First-principles data

## Ga₃TeSeS, sheet, biaxial in-plane strain ε = +3%
DFT-LDA results
electron affinity: 4.5 eV

## WTiMoS₆, sheet, uniaxially strained in-plane by -1%, normal to a shortest lattice vector
optB86b-vdW results
electron affinity: 5.9 eV

## NiCl₂, sheet
DFT (PBEsol) results
electron affinity: 5.4 eV

## MoSSe, sheet
DFT (PBEsol) results
remark: doubtful
electron affinity: 3.6 eV

## Bi2Sb2Te3Se3, sheet, -1.6% biaxial strain in its plane
HSE06@PBE results
electron affinity: 4.5 eV

## GeSe, sheet, ΔL/L0 = +1.6% along the in-plane direction orthogonal to a shortest lattice vector, other dimensions clamped
DFT (PBE) results
remark: doubtful
electron affinity: 3.8 eV

## SnO, sheet, +4% uniaxial strain in its plane, at right angles to a shortest lattice vector, other dimensions held
rSCAN results
remark: doubtful: it relaxed to a cell whose proportions differ from the given one's by over 8%
electron affinity: 2.8 eV

## PbSnO₂, sheet, uniaxial ε = +1.5% along the shortest lattice translation
DFT (PBEsol) results
remark: doubtful
electron affinity: 3.2 eV

## LiBr, sheet, biaxial in-plane strain ε = +0.8%
HSE06@PBE results
electron affinity: 1.7 eV

## BiSbS3, sheet
HSE06@PBE results
electron affinity: 4.9 eV

## In₂TeSe, sheet
DFT-LDA results
remark: doubtful
electron affinity: 4.4 eV

## Mo₄Se₇S, sheet, biaxial in-plane strain ε = +1%
DFT (PBE) results
remark: doubtful
electron affinity: 3.8 eV

## CaCdCl₄, sheet, uniaxially strained in-plane by +1.5%, normal to a shortest lattice vector
HSE06 hybrid DFT results
electron affinity: 3.5 eV

## BiSb₅Se₉, sheet, ΔL/L0 = +2.4% along the in-plane direction orthogonal to a shortest lattice vector, other dimensions clamped
HSE06@PBE results
electron affinity: 4.8 eV

## BiSbSe₃, sheet
PBE+D3 results
remark: doubtful
electron affinity: 5.0 eV

## Zr₂S₂SeTe, sheet, biaxial in-plane strain ε = +1.5%
BLYP results
electron affinity: 4.7 eV

## BiSb₃S₆, sheet, biaxial in-plane strain ε = +1.6%
PW91 results
electron affinity: 5.2 eV

## GeSb₂S₄, sheet
DFT (PBE) results
remark: doubtful
electron affinity: 5.0 eV

## HfSSe, sheet
DFT (PBEsol) results
electron affinity: 5.0 eV

## GeTe, sheet
DFT (PBEsol) results
electron affinity: 3.5 eV

## MoO3, sheet, -1.6% biaxial strain in its plane
HSE06 hybrid DFT results
electron affinity: 6.6 eV

## GeS, sheet, biaxial in-plane strain ε = -1.5%
DFT (PBE) results
electron affinity: 3.4 eV

## Mo₂SSe₃, sheet
r2SCAN meta-GGA results
remark: doubtful
electron affinity: 4.0 eV

## SnZrS₄, sheet
optB88-vdW results
electron affinity: 6.4 eV